formula & symmetry & method & remark & energy relative to the I-42d structure [meV/atom] \\
\hline
AgInTe2 & P-4m2 & r2SCAN+D4 & - & 9.52 \\
ZnGeAs2 & P-4m2 & rSCAN & doubtful: it includes the strain energy of another functional's geometry & 28.58 \\